crystal & symmetry & case & method & remark & result \\
\hline
(0001) surface of fluorinated α-Al$_{2}$O$_{3}$, 10.2 F atoms/nm² & - & reaction Al* + F* + SiI4(g) → AlI* + SiFI3(g) at a top Al atom (originally bonded to 3 F and 3 O), rebuilt surface, 1.37 nm² simulation cell & rev-vdW-DF2//r2SCAN+rVV10 & not checked against measurements; the surface has many rebuilt forms, and lower ones may exist & reaction energy of the ligand's uptake -0.49 eV \\
amorphous In-Ga oxide (In:Ga = 1:2) & - & Ga atom (bonded to 5 O at 1.84 to 2.19 Å), defect-free, quenched sample 7 & r2SCAN with semicore states & such values missed their lab check; a learned potential made the glass & ⁷¹Ga NMR quadrupolar coupling parameter C_Q 39.3 MHz \\
hexagonal La$_{2}$O$_{3}$ & P$\bar{3}$m1 & point defect C$_{\mathrm{La}}$, net spin moment: 1 μB for charge 0, 0 μB for charge -1, metastable defect configuration for charge 0 & DD-r2SCAN & it has rearranged away from the named sites; one charge is never the lowest (negative U); other motions may carry the capture; one vibration describes it poorly; such barriers missed their lab check, and real ones can be far lower & Marcus activation energy for electron capture by the defect in charge state 0 0.10 eV \\
amorphous In-Ga-Zn-O (In:Ga:Zn = 2:2:1) & - & O atom (neighbours Ga at 1.89 Å (which has 4 O), In at 2.13 Å (5 O), In at 2.27 Å (5 O), In at 2.32 Å (5 O)), pristine, quenched model 7, 1 eV broadening, energies calibrated against the measured ZnO peak & r2SCAN with a full core hole & such values missed their lab check; a learned potential made the glass & photon energy at which the O K-edge absorption cross section first reaches 0.25 Mb 532.02 eV; centroid energy of the O K-edge absorption spectrum between 528 and 548 eV 538.52 eV; 1st peak energy in O K-XANES (of 3 peaks) 533.8 eV; O K-edge photoabsorption peak location (no. 2 of 3) 538.1 eV; O K-edge absorption peak energy (3rd of 3 peaks) 540.1 eV \\
amorphous In-Ga-Zn-O (In:Ga:Zn = 1:2:1) & - & In atom (bonded to 5 O at 2.04 to 2.19 Å), pristine structure from quench run 8 & LAK on r2SCAN geometries & such values missed their lab check, which had only other elements; a learned potential made the glass & quadrupole coupling constant C_Q of ¹¹⁵In 285 MHz \\
CH3 adsorbed on Rh(111) precovered with 1.9 (EtCp) per nm² & - & 1.57 nm² cell & r2SCAN+rVV10//rev-vdW-DF2 & the same calculation in rev-vdW-DF2 missed its lab check on clean surfaces; the slab's lower magnetic state isn't used; the clean surface's cell may differ in width & change in adsorption energy relative to the clean surface (positive = weaker binding) 0.22 eV \\
2H-MoTe$_{2}$ & - & point defect Au$_{\mathrm{Mo}}$ & r2SCAN+rVV10 & - & d$_{min}$(Au–Te), q = +1 2.66 Å; off-center distance of the Au dopant, charge state +1 0.66 Å; d$_{min}$(Au–Te), q = 0 2.65 Å; off-center distance of the Au dopant, charge state 0 0.70 Å; d$_{min}$(Au–Te), q = -1 2.65 Å; off-center distance of the Au dopant, charge state -1 0.73 Å \\
AlN(0001) with an F to top-Al ratio of 3:4 & - & recoil ejection of F from the surface, individual trajectory of fluorine recoiling perpendicularly outward from 0.49 Å below the slab's highest atom, initial kinetic energy 8.005 eV, 2 F–Al bonds to the surface, 0 K, 1.00 nm² cell & r2SCAN molecular dynamics & the fragment may still share charge with the slab where its flight was stopped & peak retarding force on the recoiling fluorine atom 3.37 eV/Å; upward displacement of the F atom at maximum force 0.72 Å; polar angle of the outgoing velocity as the F comes free 6 deg; lateral translational energy of F upon detachment from the surface 0.02 eV; total kinetic energy of the slab atoms at the moment the F comes clear 0.34 eV; maximum atomic displacement in the slab as the F atom clears the surface 0.24 Å \\
monoclinic ZrO$_{2}$ & P2$_{1}$/c & (Cl$_{\mathrm{O}}$ + Ta$_{\mathrm{Zr}}$) complex, charge -1, spin 1/2, on the O site with 3 Zr at a mean 2.09 Å, about C1 symmetry, nucleus: Zr with 7 O at 2.07 to 2.30 Å, 3.39 Å from the atom with the most spin & PBEsol on HSE06 geometries & this charge is never the stable one & Voronoi atomic spin population ρ 0.008 electrons \\
α-cristobalite SiO2(101) with 4.9 single silanols per nm² & - & etch step (*O)SiCl3 + HCl(g) → *OH + SiCl4(g) (HCl breaking the last Si-O back bond; once the site has reacted with 2 HCl), 1.63 nm² cell & r2SCAN+rVV10 & - & zero-point energy term ΔZPE in the reaction barrier from the adsorbed state 0.01 eV; ZPE correction to the transition-state energy relative to the separated reactants 0.06 eV; ZPE correction to the reactant adsorption energy 0.05 eV; ZPE(separated products) − ZPE(separated reactants) 0.11 eV \\
reaction [Co(C$_{2}$H$_{6}$O$_{7}$P$_{2}$)(H$_{2}$O)$_{4}$]⁺ ⇌ [Co(C$_{2}$H$_{5}$O$_{7}$P$_{2}$)(H$_{2}$O)$_{3}$] + H$_{2}$O + H⁺ in aqueous solution & - & ligand, in any protonation state: 1-hydroxyethane-1,1-diphosphonate & ωB97M-V/SMD//B3LYP-D4 with no outer waters and a literature proton hydration energy & this method missed its lab check; the method's mean absolute error on like measurements is 4.1 log units; a ligand is largely a radical, so the oxidation state is only formal & acid dissociation exponent at 25 °C -4.9; ΔG°_rxn(25 °C) -28.1 kJ/mol \\
initially bare rutile SnO2(110), after replacing 7.0 O per nm² by 2 Br each & - & reaction O(surface) + Br2(g) → 2 Br(surface) + 1/2 O2(g), 1.29 nm² cell & HSE06//r2SCAN+rVV10 & not checked against measurements; a rebuilt layer, which a real surface needn't reach; sensitive to the slab's thickness & avg. reaction energy, zero to current coverage 0.80 eV \\